Simulation summary

According to ωB97M-V//ωB97X-D3(BJ), the gas-phase dissociation Cr(CO)4(NCMe)⁺ → Cr(CO)3(NCMe)⁺ (rearranged) + CO (NCMe: acetonitrile) (remark: not checked against measurements; far from the other functionals; the double hybrid and the other functionals disagree; a ground state's spin is unsure) has a dissociation energy at 0 K of 0.49 eV.